Calculated properties

At the PBE+D4 level, Ga₃AsSb₂ (space group P3m1) (remark: doubtful) shows a density of states within about 0.2 eV of the Fermi level of 0.031 states/eV per atom.
According to GGA-PBE, MoNbN₂ (space group P3̄m1) (-3% uniaxial strain along [0001], other dimensions held) has a density of states within about 0.2 eV of the Fermi level of 0.371 states/eV per atom.